Compound; Space group; System; Method; Remark; Minimum Sn–P interatomic distance in charge state 0 [Å]; off-center displacement of Sn (charge state 0) [Å]
InAl3P4; P-43m; Sn on In's site, an ordered alloy; DD-RSH-CAM; this charge state isn't settled; 2.50; 0.04